Task: estimate the GGA-PBEsol result for YNbIr$_2$Sb$_2$ [Pmn2$_1$, orthorhombic].
Answer: S-wave velocity of the polycrystalline material 2.489 km/s and θ$_D$ from elastic constants 299.9 K

Q: What does optPBE-vdW give for YAgIn$_5$ [P4/mmm, tetragonal]?
A: The density of electronic states g(E) within roughly 0.4 eV on either side of the Fermi level is 0.437 states/eV per atom.

Q: What does r2SCAN+rVV10 give for Cu substituting for Ir in Nb3Ir [Pm-3n] (1 in 8)?
A: The density of electronic states g(E) within roughly 0.4 eV on either side of the Fermi level is 0.732 states/eV per atom.

Task: estimate the HSE result for MnCo$_6$P$_4$ [P-6m2, hexagonal] (remark: doubtful: it includes the strain energy of another functional's geometry).
Answer: enthalpy of formation -0.4 eV per atom

Task: estimate the r²SCAN result for a neutral phosphorus vacancy defect (VP) (site 3 of 4) in In$_5$NP$_4$ [Cm, monoclinic] (simulation box of 30 atoms) (remark: doubtful: the moment doesn't fit the electron count, so bands are partly filled on this k-mesh).
Answer: theoretical gap between the highest occupied and lowest unoccupied levels 0.000 eV

Task: estimate the r2SCAN+SOC result for gold substituting for palladium (AuPd) in BaPd$_2$P [I4$_1$/amd, tetragonal] (substitution level 1/16).
Answer: density of electronic states g(E) within roughly 0.4 eV on either side of the Fermi level 0.308 states/eV per atom

Task: estimate the HISS+SOC result for a slab model of the (010) surface of La$_2$AgSi (≈9-Å-thick layer with the outermost Ag substituted by Li, indices in the ordered crystal's lattice basis) (remark: doubtful: this k-mesh is coarse for a metal).
Answer: work function Φ 2.8 eV

Task: estimate the TASK result for a (0 1 0)-oriented surface of LuO$_2$ [C2/m, monoclinic] (film thickness 3.6 Å).
Answer: valence band maximum below the vacuum level 4.6 eV

Q: What does r²SCAN give for the (110) surface of Sr2MgZn [P4/mmm] (13.7 Å film)?
A: The E$_{surf}$ is 0.5 J m⁻².

Q: What does r2SCAN+SOC give for a neutral silver vacancy defect (VAg) (5-fold site) in Ba$_2$AuAg$_3$Sn$_4$ [P-4m2, tetragonal] (30-site supercell, all Δμ = 0 relative to the elemental phases) (remark: doubtful: it includes the strain energy of another functional's geometry)?
A: The defect formation energy is 0.7 eV.

Task: estimate the AM05 result for a (001) film of CoNi2 (about 10 Å thick) (remark: doubtful).
Answer: spin polarisation near the Fermi level -73.66 %

Q: What does SevenNet-l3i5 (machine-learned potential) give for silicon substituting for aluminum (SiAl) in TaRuCoAl [F-43m, cubic] (substitution level 1/8)?
A: The substitutional energy is 0.8 eV.